DFT results

[r²SCAN with independent particles and HSE06's gap, at long wavelengths] chalcopyrite CaGeN₂: long-wavelength birefringence in the independent-particle approximation = 0.082, index of refraction n(λ → ∞) at the independent-particle level = 2.22